First-principles data

1. α-cristobalite SiO2(101) slab bearing 4.9 single silanols (≡Si-OH) per square nanometer of surface, band of the symmetric C-H stretch of CH3 bonded to Si (3 modes per cell) at the reacting site before the step O-SiMe3* + SiH2Cl2 → O-SiH2Cl* + SiMe3Cl (earlier: SiMe3(NMe2) binds at O-H and loses NMe2 as HNMe2), A_cell = 1.6 nm²: DFT-PBEsol mean length of the stretching bonds 1.104 Å
2. surface reaction PF(ads) → F(ads) + P(ads) on Si-terminated Mo5Si3(110): optB88-vdW//rev-vdW-DF2 (remark: the same calculation in rev-vdW-DF2 missed its lab check) activation barrier from the adsorbed reactant 0.18 eV
3. ordered Hf0.5Zr0.5O2 [Pc], zinc replacing hafnium (ZnHf), polar orthorhombic phase, Hf and Zr in alternate (001) planes, charge -1, spin 1/2, about C1 symmetry, nucleus: O with 2 Hf at 2.02 to 2.22 Å and 1 Zr at 2.17 Å, 2.59 Å from the atom with the most spin: r2SCAN on HSE06 geometries (remark: this charge is never the stable one; in a test radical the isotropic part was over 25% off the all-electron value) isotropic ¹⁷O hyperfine coupling a -18.5 MHz, axial ¹⁷O hyperfine coupling b (A∥ = a + 2b) -16.1 MHz
4. the aqueous cleavage of the Si-O bond of Si((CH2)3NH2)(OH)2-OSiH3 (a cluster model of a low-k film or a silane's monolayer) by acid hydrolysis with H3O⁺, 3 further explicit waters, etchant at 1 mol/L, associative path: r2SCAN-D4/SMD//B3LYP-D4 (remark: this method missed its lab check; a structure keeps a stray imaginary mode) Gibbs energy of the first transition state relative to the separated reactants (Si-O forms, 25 °C) 26.4 kJ/mol